Computed values

ScPd5Al2 (I4/mmm) | DFT-PBEsol | twice the first moment of the Eliashberg function α²F(ω): 59 meV² | Allen–Dynes logarithmic average frequency: 17.0 meV
RbZr4S8 (I4/m) | r2SCAN+rVV10 | calculated VBM–CBM gap: 0.0 eV